Calculations on 53HfO2·38.9GeO2·8.1Al2O3 glass with r²SCAN+rVV10 (remark: a learned potential made the glass) yield a mass density of 6.708 g/cm^3, a Young's modulus of elasticity of 118 GPa, an average coordination number of the cations of 5.42, an average bond length of 1.971 Å and a ΔE_form of -2.90 eV/atom.
With r²SCAN+rVV10, we obtain for 58.7In2O3·23.8SiO2·17.5SnO2 glass (remark: a learned potential made the glass) a mass density of 6.301 g/cm^3, a Young's modulus of elasticity of 103 GPa, an average coordination number of the cations of 5.42, an average bond length of 2.093 Å and a ΔE_form of -1.98 eV/atom.
With DFT-r2SCAN, we obtain for 27.5Ga2O3·25.2In2O3·47.3SnO2 glass (remark: a learned potential made the glass) an ε(0) of 14.7.
With DFT-r2SCAN, we obtain for 35.1Ta2O5·64.9ZrO2 glass (remark: a learned potential made the glass) an ε(0) of 20.6.
Calculations on Ge38As31Te31 glass with r²SCAN with HSE06's shift (remark: a learned potential made the glass) yield a refractive index at 1550 nm of 4.632.
With r²SCAN with HSE06's shift, we obtain for amorphous Zr62Hf38 oxynitride with 43% N (remark: a learned potential made the glass) a calculated Eg (Tauc) of 3.17 eV and a refractive index at 633 nm of 2.516.
Calculations on Ge33S67 glass with r²SCAN+rVV10 (remark: a learned potential made the glass) yield a mass density of 2.699 g/cm^3, a Young's modulus of elasticity of 15.4 GPa, an average coordination number of 2.65, an average bond length of 2.233 Å and a ΔE_form of -0.279 eV/atom.
With DFT-r2SCAN, we obtain for Si45N55 glass (2.895 g/cm3) (remark: a learned potential made the glass) an ε(0) of 8.92.
With DFT-r2SCAN, we obtain for 19.9Al2O3·4.3Ta2O5·75.8TeO2 glass (remark: a learned potential made the glass) an ε(0) of 14.6.
With DFT-r2SCAN, we obtain for 54.5PbO·16.4Nb2O5·24.2ZrO2·4.8Bi2O3 glass (remark: a learned potential made the glass) an ε(0) of 22.7.
Calculations on amorphous Al91Ta9 oxide with r²SCAN with HSE06's shift (remark: a learned potential made the glass) yield a calculated Eg (Tauc) of 5.14 eV and a refractive index at 633 nm of 1.743.
Calculations on Hf0.92Y0.08O1.789N0.114 glass with r²SCAN with HSE06's shift (remark: a learned potential made the glass) yield a calculated Eg (Tauc) of 4.53 eV and a refractive index at 633 nm of 2.154.